Calculated properties

| compound | symmetry | method | result |
|---|---|---|---|
| Y₄CAs | C2/c | r2SCAN+rVV10 | ρ × λ (worst axis) 107 ×10⁻¹⁶ Ω m² |
| Mn3As | I4/mmm | r2SCAN | ρ × λ (worst axis) 13.5 ×10⁻¹⁶ Ω m²; transport spin polarisation 7 % |
| Ba3MgAg | Cmcm | r2SCAN | ρ × λ (worst axis) 68.6 ×10⁻¹⁶ Ω m² |
| La₆PN₄ | Cmcm | r2SCAN | ρ × λ (worst axis) 232 ×10⁻¹⁶ Ω m² |
| SrRh2O4 | I41 | r2SCAN | ρ × λ (worst axis) 157 ×10⁻¹⁶ Ω m²; transport spin polarisation -99 % |
| Ba2RhZn | P63/mmc | r2SCAN+rVV10 | ρ × λ (worst axis) 196 ×10⁻¹⁶ Ω m² |
| plutonium monoantimonide | P4/mmm | r2SCAN+rVV10 | ρ × λ (worst axis) 31.4 ×10⁻¹⁶ Ω m²; transport spin polarisation -33 % |
| La₄GeSi₃ | Cm | r2SCAN | ρ × λ (worst axis) 30.0 ×10⁻¹⁶ Ω m² |
| BaSrAu | I4mm | r2SCAN+rVV10 | ρ × λ (worst axis) 34.3 ×10⁻¹⁶ Ω m² |
| Ba₈Rh₂F | C2/m | r2SCAN+rVV10 | ρ × λ (worst axis) 123 ×10⁻¹⁶ Ω m² |
| Ti₅AuZn₄ | Pmmm | r2SCAN | ρ × λ (worst axis) 22.1 ×10⁻¹⁶ Ω m² |
| Ba₆RhN | C2/m | r2SCAN+rVV10 | ρ × λ (worst axis) 128 ×10⁻¹⁶ Ω m² |